| formula | space group | functional | reflectivity at 450 nm [%] | reflectivity at 550 nm [%] | reflectivity at 633 nm [%] | reflectivity at 650 nm [%] |
|---|---|---|---|---|---|---|
| BaY2Zn6 | P6/mmm | r²SCAN | 42 | 49 | 62 | 64 |